PtPd2Al [I4/mcm], (101) surface, 6.7 Å film by LDA (remark: doubtful: it includes the strain energy of another functional's geometry) → surface formation energy 2.06 J m⁻²
ZnRuSc4 [P4/mmm], neutral Zn on the Ru site, 24-atom supercell, referenced to the pure elements by HSE06 (remark: doubtful: it includes the strain energy of another functional's geometry) → formation enthalpy 1.26 eV